Calculated properties

ordered In₀.₆Ga₀.₄P₀.₈As₀.₂ (space group No. 44); PBEsol; directional harmonic mean hole mass ⟨1/m_h*⟩⁻¹: 0.119 m₀; VRH shear modulus G: 36.92 GPa; VRH Young's modulus: 94.22 GPa; ν_VRH: 0.276; Vickers hardness (empirical model): 5.574 GPa
BaTiNb2O8 (space group C2/m); r2SCAN; directional harmonic mean hole mass ⟨1/m_h*⟩⁻¹: 2.409 m₀
AuAlS₂ (space group No. 166); rev-vdW-DF2; directional harmonic mean hole mass ⟨1/m_h*⟩⁻¹: 0.629 m₀; VRH shear modulus G: 29.86 GPa; VRH Young's modulus: 80.00 GPa; elastic stiffness c11: 114.9 GPa; elastic stiffness c12: 36.75 GPa
ordered Si₀.₇₅Ge₀.₂₅Cl₂ (space group No. 6); LDA; directional harmonic mean hole mass ⟨1/m_h*⟩⁻¹: 0.628 m₀; Γ-point frequency of the computational cell's topmost phonon branch: 612.3 1/cm; E_mix (ref. SiCl₂ and GeCl₂, both Pnma): 1.287 meV atom⁻¹
ordered CdGeAs₀.₅P₁.₅ (space group No. 5); HSE06; directional harmonic mean hole mass ⟨1/m_h*⟩⁻¹: 0.180 m₀; E_mix (ref. CdGeP₂ and CdGeAs₂, both I-42d): 3.348 meV atom⁻¹
NaMg2InS4 (space group I-42m); PBEsol (remark: doubtful); directional harmonic mean hole mass ⟨1/m_h*⟩⁻¹: 0.755 m₀
GaSi2HS (space group P3m1); TASK (remark: doubtful); directional harmonic mean hole mass ⟨1/m_h*⟩⁻¹: 0.286 m₀
BaMgS₂ (space group No. 62); r2SCAN; directional harmonic mean hole mass ⟨1/m_h*⟩⁻¹: 0.794 m₀
ordered Zn₀.₂₅Cd₀.₅Hg₀.₂₅S₀.₇₅Se₀.₂₅ (space group No. 6); LDA; directional harmonic mean hole mass ⟨1/m_h*⟩⁻¹: 0.124 m₀; Γ-point frequency of the computational cell's topmost phonon branch: 302.9 1/cm
MgSiF6 (space group R-3); AM05 (remark: doubtful); directional harmonic mean hole mass ⟨1/m_h*⟩⁻¹: 7.699 m₀
Ti3Pt3Ge2Pb (space group I-4m2); LDA (VWN); directional harmonic mean hole mass ⟨1/m_h*⟩⁻¹: 0.627 m₀
RbAu3Te2 (space group P-3m1); PBEsol; directional harmonic mean hole mass ⟨1/m_h*⟩⁻¹: 0.355 m₀; VRH shear modulus G: 6.46 GPa; VRH Young's modulus: 16.78 GPa; elastic stiffness c11: 28.03 GPa; elastic stiffness c12: 11.08 GPa; elastic stiffness c13: 13.55 GPa
BaSr₂O₃ (space group No. 63); mBEEF; directional harmonic mean hole mass ⟨1/m_h*⟩⁻¹: 0.949 m₀; E_mix (ref. BaO and SrO, both P63/mmc): 15.27 meV atom⁻¹
FrRuF₆ (space group No. 166); r2SCAN (remark: doubtful); directional harmonic mean hole mass ⟨1/m_h*⟩⁻¹: 8.412 m₀
PbMg₂ZnSe₄ (space group No. 6); PBEsol; directional harmonic mean hole mass ⟨1/m_h*⟩⁻¹: 0.813 m₀; VRH shear modulus G: 11.23 GPa; VRH Young's modulus: 30.50 GPa; ν_VRH: 0.358; isotropic aggregate V_P: 3.195 km/s
Ag₂UO₄ (space group No. 139); HISS+SOC (remark: doubtful); directional harmonic mean hole mass ⟨1/m_h*⟩⁻¹: 0.657 m₀